Computed values

At the DFT-PBE level, monoclinic ZrO2 (P21/c) shows a relative energy (fluorite-type polymorph taken as zero) of -71.99 meV atom⁻¹.